| Crystal | Symmetry | Case | Method | Remark | Result |
|---|---|---|---|---|---|
| AgZn | R3̄m | - | PW91 | - | DOS within ~0.4 eV of EF 0.274 states/eV per atom |
| ZrTaSiGe | Pmmm | - | WC | - | DOS within ~0.4 eV of EF 0.505 states/eV per atom |
| HfTi2N3 | P-3m1 | neutral N vacancy (next to 3 Hf and 3 Ti), 24-atom cell | PBE | - | DOS within ~0.4 eV of EF 0.421 states/eV per atom |
| Hf2Ti2C3N | R3m | neutral C-on-N antisite, 32-atom cell | PBEsol | - | DOS within ~0.4 eV of EF 0.183 states/eV per atom |
| Ni₃PtSi₄ | Pm | palladium-for-nickel substitution (Pd(Ni)) (site 3 of 3), 8.33% Pd | PBE | - | DOS within ~0.4 eV of EF 0.309 states/eV per atom |
| ordered Ta₀.₅Nb₁.₅Mo | P3̄m1 | - | PBE | - | DOS within ~0.4 eV of EF 0.835 states/eV per atom |
| ordered PtS₀.₅Se₁.₅ | P3m1 | iodine-for-selenium substitution (I(Se)) (site 3 of 3), 16.7% I | PBE+rVV10L | - | DOS within ~0.4 eV of EF 0.355 states/eV per atom |
| N₄ScTi₃ | R3̄m | - | PBEsol | - | DOS within ~0.4 eV of EF 0.345 states/eV per atom; G_VRH 195.7 GPa; aggregate Young's modulus Y (VRH) 475.3 GPa; single-crystal elastic constant C11 528.2 GPa; single-crystal elastic constant C12 141.3 GPa; single-crystal elastic constant C13 161.2 GPa |
| Mo₃N₇W₄ | P6̄m2 | - | RPBE | - | DOS within ~0.4 eV of EF 0.554 states/eV per atom |
| W2V2S5Te3 | Cm | - | PBE+D3(BJ) | doubtful | DOS within ~0.4 eV of EF 0.473 states/eV per atom |
| W4GeSi7 | Pm | - | PBE | - | DOS within ~0.4 eV of EF 0.153 states/eV per atom |
| Fe₃Li₃O₈Te | R3̄m | phosphorus-for-oxygen substitution (P(O)) (6-fold site), 12.5% P | PBEsol | doubtful | DOS within ~0.4 eV of EF 0.380 states/eV per atom; electron spin polarization in an energy window around EF -41.64 %; total magnetic moment per cell 8.862 Bohr magnetons; largest local magnetic moment (spin contribution) 2.816 Bohr magnetons |
| BaSc₄Si₃ | P4/mmm | - | r²SCAN+SOC | - | DOS within ~0.4 eV of EF 0.643 states/eV per atom |
| AlAsGaN | P3m1 | neutral nitrogen vacancy (V(N)) (next to 1 Al), 36-atom cell | optB88-vdW | - | DOS within ~0.4 eV of EF 0.179 states/eV per atom |
| ordered Mg₀.₅Cd₀.₅Ag | Fm3̄m | - | rev-vdW-DF2 | - | DOS within ~0.4 eV of EF 0.280 states/eV per atom |
| S₂Se₂TaW | P3m1 | arsenic-for-sulfur substitution (As(S)) (next to 3 Ta), 1 in 8 | LDA | - | DOS within ~0.4 eV of EF 0.384 states/eV per atom |
| Hf₅NSi₃ | P6₃/mcm | - | PBE | - | DOS within ~0.4 eV of EF 0.380 states/eV per atom |
| CaF2-type cobalt disilicide | - | platinum-for-cobalt substitution (Pt(Co)), 1 in 8 | LDA | - | DOS within ~0.4 eV of EF 0.308 states/eV per atom |
| ordered TiPt₃Si₃.₅Ge₀.₅ | P1 | close pair | r2SCAN | - | DOS within ~0.4 eV of EF 0.441 states/eV per atom; energy change ΔE on forming the pair from isolated defects -0.058 eV |
| silver indium diselenide (AgInSe₂) | P4/nmm | mercury-for-silver substitution (Hg(Ag)), 1 in 8 | WC | - | DOS within ~0.4 eV of EF 0.292 states/eV per atom |
| C₂FTi₃ | P4̄m2 | phosphorus-for-carbon substitution (P(C)), 1 in 8 | PBE | - | DOS within ~0.4 eV of EF 0.672 states/eV per atom |
| CdGeAs2 | Amm2 | In substituting for Ge (site 1 of 2), 12.5% In | PBE | doubtful: the average over energy may be far from the value at the Fermi level itself, and can even change the other way | DOS within ~0.4 eV of EF 0.266 states/eV per atom |
| HfN₃TiZr | P3m1 | bismuth-for-hafnium substitution (Bi(Hf)), 1 in 4 | LDA | - | DOS within ~0.4 eV of EF 0.320 states/eV per atom |
| S₄TaW | P3̄m1 | neutral tungsten vacancy (V(W)), 36-atom cell | vdW-DF-cx | - | DOS within ~0.4 eV of EF 0.374 states/eV per atom |
| Al₄Ba | I4/mmm | under +1.5% of biaxial strain in the (001) plane | LDA | - | DOS within ~0.4 eV of EF 0.291 states/eV per atom |
| rock-salt titanium mononitride | - | bismuth-for-titanium substitution (Bi(Ti)), 1 in 16 | LDA | - | DOS within ~0.4 eV of EF 0.383 states/eV per atom |
| CN₂NbTa₂ | P3m1 | - | PBE | - | DOS within ~0.4 eV of EF 0.392 states/eV per atom |
| rutile iridium dioxide | - | nitrogen-for-oxygen substitution (N(O)), 1 in 16 | PBE | - | DOS within ~0.4 eV of EF 0.455 states/eV per atom |
| Ba₃Nb₂O₉Zr | P3̄m1 | - | AM05 | - | DOS within ~0.4 eV of EF 0.223 states/eV per atom |
| MgCu2-type V₂Zr | - | neutral zirconium-on-vanadium antisite (Zr(V)), 24-atom cell | AM05 | - | DOS within ~0.4 eV of EF 1.752 states/eV per atom |
| MoS₄Zr | P6̄m2 | niobium-for-molybdenum substitution (Nb(Mo)), 11.1% Nb | PBE | - | DOS within ~0.4 eV of EF 0.213 states/eV per atom |
| ordered Nb₀.₅Ta₀.₅MoS₄ | P6̄m2 | neutral sulfur-on-molybdenum antisite (S(Mo)), 36-atom cell | LDA | - | DOS within ~0.4 eV of EF 0.417 states/eV per atom |